Simulation summary

When WPt3Si4 (space group Pm) is calculated with PET-OMAD-S (machine-learned potential), the bulk modulus is 191 GPa.